H2 I1 La1 (R-3m), two-dimensional crystal, 1 layer | HSE06+D3 | electron affinity χ 3.4 eV
Nb5Se4 (I4/m), Ti substituting for Nb (7-fold site), 1 in 15 | SevenNet-l3i5 (machine-learned potential) | substitution energy E<sub>sub</sub> -0.8 eV
Al1 Nb1 Ti1 W1(110) surface (P4mm), 9.2 Å film | r²SCAN+D3(BJ)-ATM | mean density of states in a window of roughly ±0.2 eV centred on E<sub>F</sub> 0.741 states/eV per atom
Ta3Sn (Pm-3n), Lu substituting for Sn, 1 in 8 | BEEF-vdW | mean density of states in a window of roughly ±0.4 eV centred on E<sub>F</sub> 0.962 states/eV per atom
Ag2 Rh1 Zr1(100) surface (I4/mmm), 3.8 Å film | HSEsol | vacuum work function 4.1 eV
Ni1 V8(100) surface (I4/mmm), 17.4 Å film | DFT-LDA (remark: doubtful: the cells may be in different spin or electronic states, so their differences needn't come from the stated change) | mean density of states in a window of roughly ±0.2 eV centred on E<sub>F</sub> 1.290 states/eV per atom
Ge3SiC (Cm), B substituting for C (next to 3 Ge and 1 Si), 1 in 6 | BLYP | mean density of states in a window of roughly ±0.4 eV centred on E<sub>F</sub> 0.093 states/eV per atom
cesium magnesium bromide(10-10) surface (P6<sub>3</sub>/mmc), 19.6 Å film | GGA-PBEsol | electron affinity χ 1.6 eV
Cu3 Si2 (R-3m), neutral Si on the Cu site (Si<sub>Cu</sub>) (next to 6 Cu and 6 Si), 35-atom cell | rev-vdW-DF2 | mean density of states in a window of roughly ±0.4 eV centred on E<sub>F</sub> 0.273 states/eV per atom
Cu1 F6 Ni1 Sr1(100) surface (C2), 8.1 Å film | HSE | electron affinity χ 4.2 eV
ordered In<sub>0.2</sub>Al<sub>0.8</sub>As<sub>0.2</sub>Sb<sub>0.4</sub>P<sub>0.4</sub> (Imm2) | r²SCANh | theoretical bandgap 1.6 eV
ordered AgGaTe<sub>0.5</sub>Se<sub>1.5</sub> (P1) | PET-OMat-S (machine-learned potential) | volume per atom 27 Å3/atom
Au1 Cu1 (Pmma), Pd substitutional on Au (Pd<sub>Au</sub>), 1 in 16 | HSE | substitution energy E<sub>sub</sub> -0.4 eV
SrV2O5 (P21/m), neutral O vacancy (next to 3 V), 32-atom cell | r²SCAN | average outward breathing displacement of the defect's nearest neighbours -0.022 Å | maximum change in position of a host atom 0.098 Å
VW2 (I4/mmm), (001) surface, 9.2 Å film | r²SCAN | mean density of states in a window of roughly ±0.2 eV centred on E<sub>F</sub> 1.434 states/eV per atom
Ca2AuCu3Ge4 (P-4m2), In substituting for Au, 1 in 4 | r²SCAN+SOC | mean density of states in a window of roughly ±0.4 eV centred on E<sub>F</sub> 0.349 states/eV per atom